DFT results

Task: estimate the optPBE-vdW result for SnMg$_{4}$SiO$_{8}$ [No. 156].
Answer: average electron effective mass 0.44 m_0

Q: What does PBEsol give for Cu2InSn [Pmmn] (started as Pmmn)?
A: The elastic Debye temperature θ$_{D}$ is 258.9 K.